Simulation summary

Calculations on the reaction O-Sn(iPr)(NMe2)2* + H2O → O-Sn(iPr)(NMe2)(OH)* + HNMe2 (co-reactant's ligand exchange; following O-H* + Sn(iPr)(NMe2)3 → O-Sn(iPr)(NMe2)2* + HNMe2; the grafted Sn is bonded to one O of the surface) on rutile SnO2(110), hydroxylated with 4.7 terminal OH/nm² and 4.7 bridging OH/nm² (1.29 nm² cell) with r2SCAN+rVV10 (remark: other bonds change too; sensitive to the slab's thickness) yield a formed Sn-O bond length in the final state (FS) of 1.96 angstrom. With r2SCAN+rVV10, we obtain for the reaction O-Sn(NMe2)3* + H2O → O-Sn(NMe2)2(OH)* + HNMe2 (co-reactant's ligand exchange; following O-H* + Sn(NMe2)4 → O-Sn(NMe2)3* + HNMe2; the grafted Sn is bonded to two O of the surface) on hydroxylated monoclinic HfO2(-111) surface with terminal and bridging OH densities of 2.3 and 2.3 nm⁻², respectively (1.31 nm² cell) a formed Sn-O bond length in the final state (FS) of 2.07 angstrom.